ScTe2 in P-1 was studied in DFT-r2SCAN, where its density of states N(E) averaged over approximately EF ± 0.4 eV equals 0.129 states/eV per atom and its largest normal-mode wavenumber at the simulation cell's Brillouin-zone center equals 243.1 1/cm.
Within rMS-RPBEl, AlC2TaTi2 in P3m1 is found to have a density of states N(E) averaged over approximately EF ± 0.4 eV of 0.313 states/eV per atom.
AuGa2La3 in P4/mmm was studied in DFT-HSE06, where its density of states N(E) averaged over approximately EF ± 0.4 eV equals 0.645 states/eV per atom.
Within TM, TiNbO4 in I-4m2 is found to have a density of states N(E) averaged over approximately EF ± 0.4 eV of 0.566 states/eV per atom, a spin polarization P close to the Fermi level of 47.34 % and a maximum spin magnetic moment on a single atom of 0.440 μB.
Within vdW-DF2, Al2As4Bi3In5 in R3m (with the lattice vectors of In5Al2As4Sb3) is found to have a density of states N(E) averaged over approximately EF ± 0.4 eV of 0.090 states/eV per atom.
Fe3Se4 (triiron tetraselenide) in Fd-3m was studied in DFT-PBEsol (remark: not the ground state), where its density of states N(E) averaged over approximately EF ± 0.4 eV equals 1.245 states/eV per atom, its spin polarization P close to the Fermi level equals -58.41 % and its maximum spin magnetic moment on a single atom equals 1.425 μB. In experiments on Fe3Se4 (monoclinic, pseudo NiAs type, C2/m), the ordered moment is 2.27 μB (powder, for Fe, 4.2 K, Fe(2) site, 4(i), neutron diffraction).
hcp Ca in P63/mmc was studied in WC, where its density of states N(E) averaged over approximately EF ± 0.4 eV equals 1.472 states/eV per atom.
Ru4NiRh3P4 in P-43m was studied in BEEF-vdW (remark: doubtful), where its density of states N(E) averaged over approximately EF ± 0.4 eV equals 0.769 states/eV per atom.